First-principles data

Task: estimate the DFT (PBE) result for neutral S on the Se site (site 2 of 7) in Mo3WSSe7 (P3m1, no. 156) (36-atom cell, chemical potentials of the pure elements) (remark: doubtful: it includes the strain energy of another functional's geometry).
Answer: defect formation energy -0.45 eV

Q: What does DFT (PBE) give for a (11-20)-oriented surface of Ga2CaGeTe (P63mc, no. 186) (6.4 Å thick film)?
A: The surface energy is 0.57 J/m².

Q: What does HSE06@PBE give for a (101)-oriented surface of Bi2O2S (I4/mmm, no. 139) (11.1 Å thick film)?
A: The ionization potential is 5.43 eV.

Task: estimate the DFT (PBEsol) result for ordered Ta0.6Nb0.4C (Cm, no. 8).
Answer: density of states within about 0.4 eV of the Fermi level 0.741 states/eV per atom